## C10H6N4O4 (Fmmm)
PET-MAD-S 1.6+D3(BJ) (machine-learned potential) results
lowest optical phonon at the zone centre (negative if imaginary): 90.38 cm⁻¹